Q: What does transition-state theory on r²SCAN+rVV10 give for triethylaluminium adsorbed on a full inhibitor layer of butanethiol (bound by BuSH → C4H9S* + ½ H2; 5.7 per nm²) on clean Ru(0001) (A = 1.57 nm², P = 10 Pa) (remark: not checked against measurements; with estimated vibrations)?
A: The log₁₀ of the equilibrium fractional surface coverage of the undissociated molecule at 250 °C, reactions excluded is -9.0.

Q: What does rev-vdW-DF2//r²SCAN+rVV10 give for the reaction Mo(PhEt)2 → Mo(PhEt)* + PhEt (Mo(PhEt)2 = bis(ethylbenzene)molybdenum) on pristine amorphous Al$_{2}$O$_{3}$ (1.11 nm² supercell) (remark: r2SCAN+rVV10 missed its lab check on barriers; a lower path may exist; from a constrained structure, not a true saddle; one patch of a glass that a learned potential made)?
A: The E$_{TS}$ relative to the separated reactants is -0.31 eV.

Q: What does transition-state theory on ωB97M-V//r²SCAN+rVV10 give for (cyclopentadienyl)tris(dimethylamido)zirconium adsorbed on a full inhibitor layer of butanethiol (bound by BuSH + OH* → C4H9S* + H2O; 3.3 per nm²), less one molecule per cell, on a-HfO$_{2}$ with a surface OH coverage of 6.7 per nm² (A = 1.19 nm², P = 10 Pa) (remark: not checked against measurements; one patch of a glass that a learned potential made; with estimated vibrations)?
A: The log₁₀ of the equilibrium fractional surface coverage of the undissociated molecule at 250 °C, reactions excluded is -5.1.

Task: estimate the rev-vdW-DF2//r²SCAN+rVV10 result for the reaction O-H* + HfCl4 → O-HfCl3* + HCl at a full inhibitor layer of (dimethylamino)trimethylsilane (bound by SiMe3(NMe2) + H* → SiC3H9* + C2H7N; 2.5 per nm²) on α-cristobalite SiO2(101) with 4.9 single silanols per nm² (1.63 nm² cell) (remark: not checked against measurements).
Answer: reaction energy before product desorption, relative to the separated reactants 0.59 eV and reaction energy including product desorption, relative to the separated reactants 0.76 eV